a mean-field microkinetic model on r²SCAN+rVV10//rev-vdW-DF2 (worse than guessing on published processes) gives thermal ALD of Rh on Rh(100) using sequential pulses of Rh(hfac)(CO)2, O2 and H2 (doses: 10 Pa for 2 s then 100 Pa for 10 s then 100 Pa for 10 s, with 5 s purges, hfac: hexafluoroacetylacetonate) (remark: this model missed its lab check; the model has no sink for the precursor's carbon, so any that stays limits growth; saturation is unsure, as dense layers rebuild the surface; self-limited growth; the cycles swing, perhaps falsely, and their mean is taken) a net Rh growth per cycle (200 °C) of 1.8 atoms/nm².